{"formula": "GaInZnO4", "sg": "R3m, #160", "case": "Fe-for-Zn substitution (FeZn), ordered approximant, 1e20 defects/cc, each with charge +2 and 4 unpaired e⁻, excl. free-carrier scattering, directional avg.", "xc": "HSE06 (partly with r2SCAN force constants) + T-matrix and Boltzmann transport", "remark": "the same calculation in r2SCAN missed its lab check on dopants that give free carriers; the defect's scattering is probably a little low; leaves out scattering by the defect's spin or reorientation; the real, disordered material conducts heat much less well", "lattice thermal conductivity κ_L at room temperature including only the force-constant perturbation of the defect [W m-1 K-1]": 20.7}
{"formula": "(001) face of bare monoclinic WO3", "case": "ordered monolayer of the carboxylic acid C9H18O2 (R-COOH → RCOO* + H*, R = octyl, H* on a surface anion), molecular coverage 1.84 nm⁻², 1 per periodic cell", "xc": "r2SCAN+rVV10 on rev-vdW-DF2 geometries", "remark": "not checked against measurements; protons moved, so the layer isn't quite the equation's product", "SAM formation energy per molecule vs the unfunctionalized surface and gas-phase precursor (negative if exothermic) [eV]": -1.88}
{"formula": "amorphous In-Ga-Zn oxide (In:Ga:Zn = 2:1:3)", "case": "Zn atom (neighbours O at 1.89, 1.95 and 1.99 Å; nearest metal In at 2.80 Å; 1.53 Å from the defect) at an O vacancy (charge +1; the missing O was bonded to 1 In and 2 Zn; nearest metals Zn at 1.5 Å, In at 2.0 Å, Zn at 2.6 Å, Zn at 3.3 Å and Zn at 3.4 Å)", "xc": "DFT-r2SCAN", "remark": "not checked against measurements; a learned potential made the glass; it may ionize in a larger cell; the isotropic part lacks core polarization; this form is never the stable one in HSE06", "isotropic ⁶⁷Zn hyperfine coupling constant [MHz]": 66.7, "smallest-magnitude ⁶⁷Zn A-tensor principal component [MHz]": 58.4, "⁶⁷Zn hyperfine coupling A_yy (intermediate-magnitude principal value) [MHz]": 63.4, "⁶⁷Zn hyperfine tensor eigenvalue of greatest magnitude [MHz]": 78.3}
{"formula": "substitutional Cl at the O site in amorphous Ga2O3", "case": "O site originally coordinated by three Ga atoms at 1.81, 1.87 and 1.92 Å", "xc": "DD-PBE0", "remark": "a learned potential made the glass; not checked against measurements; one site in one model", "E_CBM - E(+/-) [eV]": 0.55}
{"formula": "h-BN", "sg": "P63/mmc, #194", "case": "interstitial Ru atom (Ru_i)", "xc": "DD-RSH-CAM", "remark": "a lower state may be missing; this method missed its lab check on levels", "photoluminescence linewidth at room temperature for recombination of a valence-band hole with the defect in charge state 0 [eV]": 0.67}
{"formula": "AlMe3 adsorbed on bare Ge(111), with adatoms and rest atoms (2×2)", "case": "adsorbed as the whole molecule, 0.60 per square nanometre", "xc": "rev-vdW-DF2//r2SCAN+rVV10", "remark": "the same calculation in r2SCAN+rVV10 missed its lab check; at best metastable, as a reacted form is lower in r2SCAN+rVV10", "E_ad with ½ E(Al2Me6) as the gas-phase reference [eV]": -0.36}
{"formula": "zinc-blende GaAs", "sg": "F-43m", "case": "N on As's site next to a vacancy of Ga, charge -2, spin 1/2, about C1 symmetry, nucleus: Ga with 4 As at 2.44 to 2.47 Å, 2.44 Å from the atom with the most spin", "xc": "r2SCAN on HSE06 geometries", "remark": "the isotropic part lacks core polarization; in a test radical the isotropic part was over 25% off the all-electron value", "A_iso(⁶⁹Ga) [MHz]": -27.4, "b(⁶⁹Ga) (axial hf term, A∥ = a + 2b) [MHz]": 1.90}
{"formula": "a-In-Zn-O (cation ratio In:Zn = 1:5)", "case": "nearest metal to an H on metal at interstitial H (charge -1)", "xc": "LAK on r2SCAN geometries", "remark": "such values missed their lab check; a learned potential made the glass; most sites probably have a lower form", "zinc-67 quadrupolar coupling magnitude C_Q averaged across 8 sites where the atom is zinc [MHz]": 22.1, "smallest absolute ⁶⁷Zn quadrupole coupling constant C_Q among 8 sites occupied by Zn [MHz]": 8.1, "maximum absolute nuclear quadrupole coupling constant C_Q of zinc-67 among 8 sites where that atom is zinc [MHz]": 30.6, "spread (1 s.d.) in the absolute value of the nuclear quadrupole coupling constant C_Q of ⁶⁷Zn among 8 sites where the atom is zinc [MHz]": 7.9}